Relaxed structures from a DFT study of the aqueous cleavage of the Si-N bond of Si(NH2)3-NH2 (a cluster model of silicon nitride) by water (helped by H3PO4); 3 further explicit waters

They can include metastable forms and fragments. Learned potentials proposed many of the starting structures.

An intermediate (19 H, 4 N, 8 O, 1 P and 1 Si atoms, singlet), relaxed in B3LYP-D4 in a continuum of water:
33
pbc="F F F"
N -0.791 1.502 1.015
Si -0.711 -0.254 1.079
N 0.288 -0.155 2.771
N -1.744 -0.283 -0.613
N -1.846 -1.316 1.785
O 2.601 1.544 2.147
O 0.737 2.569 -0.965
P 1.989 1.758 -1.541
O 2.957 2.75 -2.101
O 2.482 0.805 -0.464
O 1.416 0.9 -2.767
O 0.62 -0.911 0.316
O 0.794 -1.649 -2.293
O -1.83 -2.632 -2.513
H -0.524 2.021 1.851
H -1.667 1.902 0.674
H 0.632 -1.077 3.056
H 1.125 0.452 2.667
H -2.707 0.054 -0.506
H -1.304 0.321 -1.314
H -1.795 -1.645 2.745
H -2.649 -1.698 1.296
H 2.592 1.345 1.175
H 1.364 -0.28 0.099
H 0.211 2.12 -0.221
H -0.255 0.214 3.558
H -1.807 -1.212 -1.053
H 0.71 -1.54 -1.315
H 2.354 2.478 2.211
H 1.137 -0.046 -2.577
H -0.089 -1.982 -2.56
H -1.883 -3.589 -2.365
H -2.407 -2.466 -3.275

An intermediate (19 H, 4 N, 8 O, 1 P and 1 Si atoms, singlet), relaxed in B3LYP-D4 in a continuum of water:
33
pbc="F F F"
N -0.228 -1.784 0.306
Si -0.856 -0.325 0.927
N -0.951 1.128 -0.238
N -2.631 -0.852 0.304
N -1.424 0.028 2.491
O -1.889 -1.239 -2.521
O 2.303 -1.357 -2.29
P 1.823 0.06 -2.126
O 2.717 0.921 -3.197
O 0.354 0.3 -2.488
O 2.149 0.677 -0.745
O 0.837 0.272 1.335
O 1.244 3.21 -0.253
O 2.191 -1.096 3.129
H -0.769 -2.473 -0.206
H 0.768 -1.973 0.259
H -0.402 1.939 0.085
H -1.9 1.469 -0.419
H -3.365 -0.158 0.482
H -2.949 -1.725 0.738
H -0.819 0.373 3.229
H -2.346 -0.227 2.831
H -2.428 -0.9 -3.25
H -1.035 -0.738 -2.578
H -0.522 0.867 -1.171
H 2.478 1.862 -3.211
H -2.6 -1.017 -0.721
H 1.348 -0.264 2.015
H 1.446 0.401 0.48
H 1.674 2.344 -0.466
H 1.692 3.519 0.547
H 1.658 -1.268 3.922
H 2.433 -1.977 2.8
